Relaxed structures from a DFT study of the aqueous cleavage of the Si-N bond of Si(NH2)3-NH2 (a cluster model of silicon nitride) by F⁻; 4 further explicit waters

They can include metastable forms and fragments. Learned potentials proposed many of the starting structures.

The products' complex (1 F, 16 H, 4 N, 4 O and 1 Si atoms, charge -1, singlet), relaxed in B3LYP-D4 in a continuum of water:
26
pbc="F F F"
N 2.246 0.593 -1.357
Si 1.072 1.154 -0.178
N -0.002 2.476 -0.466
N -0.291 -0.029 -1.166
N -2.701 0.711 1.334
F 2.218 2.18 0.583
O 0.34 -2.326 0.834
O -2.31 -2.049 0.739
O 2.507 -2.226 -0.733
O 0.899 0.202 1.172
H 3.118 1.12 -1.391
H 1.933 0.423 -2.312
H -0.98 2.364 -0.713
H 0.167 3.37 -0.013
H 0.014 -1.005 -1.202
H -1.198 -0.037 -0.694
H -3.537 0.824 1.912
H -2.797 1.365 0.553
H 0.563 -2.807 1.644
H 2.524 -1.26 -0.942
H 0.651 -0.777 1.058
H -0.461 0.269 -2.131
H -2.455 -1.089 0.933
H 1.703 -2.32 -0.137
H -1.312 -2.17 0.782
H -1.91 1.043 1.891

An intermediate (1 F, 16 H, 4 N, 4 O and 1 Si atoms, charge -1, singlet), relaxed in B3LYP-D4 in a continuum of water:
26
pbc="F F F"
N -1.211 -1.327 -1.729
Si -1.515 0.017 -0.636
N -1.068 -0.196 1.054
N -2.084 1.549 -1.207
N 0.359 0.638 -0.964
F -3.134 -0.516 -0.34
O 0.02 2.187 2.105
O 2.247 -0.974 0.366
O 0.631 -3 -0.278
O 2.579 1.082 1.877
H -0.59 -1.176 -2.522
H -2.038 -1.825 -2.053
H -1.764 -0.677 1.623
H -0.163 -0.631 1.229
H -1.492 2.365 -1.327
H -3.06 1.806 -1.097
H 1.089 -0.006 -0.565
H 0.567 0.761 -1.959
H 0.948 1.857 2.068
H -0.496 1.407 1.766
H 0.522 1.547 -0.523
H 3.075 -1.11 -0.117
H 1.266 -2.269 -0.011
H -0.07 -2.51 -0.776
H 2.914 0.761 2.726
H 2.467 0.239 1.29

An intermediate (1 F, 16 H, 4 N, 4 O and 1 Si atoms, charge -1, singlet), relaxed in B3LYP-D4 in a continuum of water:
26
pbc="F F F"
N 1.584 0.386 -0.451
Si -0.104 -0.304 -0.745
N -0.787 1.321 -0.982
N -0.109 -1.063 0.858
N 0.358 -1.305 -2.138
F -1.771 -0.925 -0.939
O -2.165 2.463 1.103
O -0.835 0.747 2.848
O 1.235 -3.733 -1.116
O 1.608 1.942 1.808
H 2.291 -0.336 -0.295
H 1.933 0.945 -1.232
H -0.119 2.049 -1.233
H -1.561 1.354 -1.644
H -0.73 -1.863 0.964
H 0.804 -1.301 1.244
H -0.391 -1.571 -2.776
H 1.158 -0.981 -2.681
H -1.661 2.023 0.344
H -3.095 2.24 0.948
H -0.615 0.068 2.143
H -1.397 1.39 2.361
H 1.03 -3.701 -0.17
H 0.913 -2.849 -1.471
H 0.817 1.625 2.288
H 1.61 1.38 0.964
